First-principles data

r2SCAN run on YZn12 in I4/mmm (remark: with most of the surface rearranged) finished: elongation of the equilibrium shape = 1, flatness of the equilibrium shape = 1.17, share of the equilibrium shape on its main form of face = 39 %, mean surface energy of the equilibrium shape = 1.136 J/m², formation energy of a 5 nm particle = -0.081 eV per atom, sphericity of the equilibrium shape = 0.96
r²SCAN+rVV10 run on CrCd16Sn15As24P8 in P1 finished: net magnetic moment = 0.0 μB/atom
r2SCAN run on inverse spinel Zn2SnO4 in Imma finished: elongation of the equilibrium shape = 1.05, flatness of the equilibrium shape = 1.24, share of the equilibrium shape on its main form of face = 25 %, mean surface energy of the equilibrium shape = 1.29 J/m², formation energy of a 5 nm particle = -1.598 eV per atom, sphericity of the equilibrium shape = 0.942
r2SCAN run on BaSrZr2O6 in I4mm finished: formation energy = -3.6 eV/atom